Calculated properties

We ran r2SCAN+rVV10 on one CO2 molecule in GeS2 in the amorphous state (guest at the saddle point, in the migration bottleneck of one glass model, centred 2.52 Å from the nearest atom before gas insertion, tightest contact O to S 2.88 Å) (remark: a learned potential made the glass; the barrier is only a lower bound for its path) and found that its 7th highest harmonic normal-mode frequency of the gas species with the glass network fixed is 100 cm-1 and its 8th highest harmonic normal-mode frequency of the gas species with the glass network fixed is 90 cm-1.
When one HF molecule in amorphous Si44O66 cell representing SiOₓ at x = 1.5 (at one cell's bottleneck, in a ring of 7 Si and 5 O atoms, centred 2.16 Å from the nearest atom of the undisturbed glass, closest contact H to O 1.61 Å, at the transition state) is calculated with r2SCAN+rVV10 (remark: the glass is a bond-switching model), the harmonic vibrational frequency of the guest's highest mode with the glass atoms frozen is 3380 cm-1, the 2nd highest harmonic vibrational wavenumber of the guest in the rigid glass is 820 cm-1, the harmonic vibrational frequency of the guest's 3rd highest mode with the glass atoms frozen is 730 cm-1, the 4th highest harmonic normal-mode frequency of the gas species with the glass network fixed is 280 cm-1 and the 5th highest harmonic normal-mode frequency of the gas species with the glass network fixed is 180 cm-1.
When one H2O molecule in MgSiO3 in the amorphous state (at one cell's bottleneck, in a ring of 2 Mg, 5 Si and 7 O atoms, centred 1.75 Å from the nearest atom of the undisturbed glass, closest contact H to O 1.85 Å, at the transition state) is calculated with r2SCAN+rVV10 (remark: a learned potential made the glass; for the intact gas, which may also react with the glass; one of the path's saddles is unconfirmed, so the barrier may be too low; a lower path may be missing), the harmonic vibrational frequency of the guest's highest mode with the glass atoms frozen is 3790 cm-1, the 2nd highest harmonic vibrational wavenumber of the guest in the rigid glass is 3480 cm-1, the harmonic vibrational frequency of the guest's 3rd highest mode with the glass atoms frozen is 1510 cm-1, the 4th highest harmonic normal-mode frequency of the gas species with the glass network fixed is 920 cm-1, the 5th highest harmonic normal-mode frequency of the gas species with the glass network fixed is 610 cm-1 and the 6th highest harmonic normal-mode frequency of the gas species with the glass network fixed is 480 cm-1.
When one Kr atom in MgAl2O4 in the amorphous state (at rest in the lowest-energy site of one cell, centered 2.56 Å from the nearest atom of the pristine glass, shortest contact Kr–O 2.85 Å) is calculated with r2SCAN+rVV10 (remark: a learned potential made the glass), the harmonic vibrational frequency of the guest's highest mode with the glass atoms frozen is 150 cm-1, the 2nd highest harmonic vibrational wavenumber of the guest in the rigid glass is 120 cm-1 and the harmonic vibrational frequency of the guest's 3rd highest mode with the glass atoms frozen is 110 cm-1.
When one N2 molecule in Y2O3 in the amorphous state (at rest in the lowest-energy site of one cell, centered 1.99 Å from the nearest atom of the pristine glass, shortest contact N–Y 2.56 Å) is calculated with r2SCAN+rVV10 (remark: a learned potential made the glass; bonds of the glass change), the harmonic vibrational frequency of the guest's highest mode with the glass atoms frozen is 2400 cm-1, the 2nd highest harmonic vibrational wavenumber of the guest in the rigid glass is 290 cm-1, the harmonic vibrational frequency of the guest's 3rd highest mode with the glass atoms frozen is 260 cm-1, the 4th highest harmonic normal-mode frequency of the gas species with the glass network fixed is 220 cm-1, the 5th highest harmonic normal-mode frequency of the gas species with the glass network fixed is 180 cm-1 and the 6th highest harmonic normal-mode frequency of the gas species with the glass network fixed is 150 cm-1.
When one Ar atom in WO3 in the amorphous state (at rest in the lowest-energy site of one cell, centered 3.2 Å from the nearest atom of the pristine glass, shortest contact Ar–O 3.26 Å) is calculated with r2SCAN+rVV10 (remark: a learned potential made the glass; bonds of the glass change; its cells are open ones, with large voids; counted from a lower form of the glass), the harmonic vibrational frequency of the guest's highest mode with the glass atoms frozen is 70 cm-1 and the 2nd highest harmonic vibrational wavenumber of the guest in the rigid glass is 50 cm-1.
When one triplet O2 molecule in amorphous GeSe2 (at one cell's bottleneck, centred 2.12 Å from the nearest atom of the undisturbed glass, closest contact O to Se 2.76 Å, at the transition state) is calculated with r2SCAN+rVV10 (remark: a learned potential made the glass; the search can miss sites where the gas takes an electron or reacts; the top is approximate, as no saddle converged), the harmonic vibrational frequency of the guest's highest mode with the glass atoms frozen is 1480 cm-1, the 2nd highest harmonic vibrational wavenumber of the guest in the rigid glass is 190 cm-1, the harmonic vibrational frequency of the guest's 3rd highest mode with the glass atoms frozen is 180 cm-1, the 4th highest harmonic normal-mode frequency of the gas species with the glass network fixed is 120 cm-1 and the 5th highest harmonic normal-mode frequency of the gas species with the glass network fixed is 90 cm-1.